r²SCAN, of the electrons alone, at long wavelengths gives RbNbO3 (rubidium niobium oxide) (P4mm) a birefringence of 0.307 and a refractive index of 1.973.

r²SCAN, of the electrons alone, at long wavelengths gives CaBe3TeO7 (P63mc) a birefringence of 0.038 and a refractive index of 1.878.

B3LYP, of the electrons alone, at long wavelengths predicts that NaAl(CN2)2 (C2/m) has a birefringence of 0.540 and a refractive index of 1.747.

r²SCANh, of the electrons alone, at long wavelengths predicts that InTh3N5 (indium thorium nitride) (P4/ncc) has a birefringence of 0.050 and a refractive index of 2.729.